Task: estimate the LDA result for hexagonal CrWN2 (P-6m2, no. 187) (-0.5% (0001) biaxial strain).
Answer: mean density of states in a window of roughly ±0.2 eV centred on E_F 0.781 states/eV per atom, average electron speed at the Fermi level 3.499 10⁵ m/s and maximum local spin moment 0.001 μ_B